VFe3Si2 (space group C2/m), (100) surface
functional: r2SCAN meta-GGA
surface energy γ: 2.28 J/m²

HfZrN (space group P-3m1), V_{N}^{0} center, N-rich chemical potentials
functional: r2SCAN meta-GGA
ΔEf: 3.95 eV

Sc3Se (space group Pnma)
functional: r2SCAN+rVV10
magnetization M: 0.00 μB per atom

Ti4Zn3Ga (space group Pmmm)
functional: r2SCAN meta-GGA
elongation of the equilibrium crystal shape: 1.1
flatness of the crystal's equilibrium form: 1.013
mean surface energy of the equilibrium morphology: 1.84 J/m²
ΔEf (5 nm particle): -0.116 eV/atom
Wulff crystal sphericity: 0.94